According to HSE06 on r2SCAN geometries, a Ga atom (bonded to 4 O; 3.08 Å from the defect) at interstitial H (charge +1; as a hydroxyl; nearest metals Ga at 2.4 Å, Zn at 2.4 Å, Zn at 2.5 Å, Zn at 2.8 Å and Ga at 2.9 Å) in InGaZnO4 (amorphous) (remark: such values missed their lab check; a learned potential made the glass) has a gallium-71 quadrupolar coupling C_Q of 17.9 MHz.